Computed values

r2SCAN+rVV10 run on phenol adsorbed on bare TiN(100), molecular adsorption, coverage 0.86 nm⁻² finished: shortest O(adsorbate)-Ti(surface) bond length = 2.42 angstrom, closest H···N hydrogen-bonding contact, adsorbate O-H as donor = 2.07 angstrom, maximum change in O–H bond length upon adsorption = 0.021 angstrom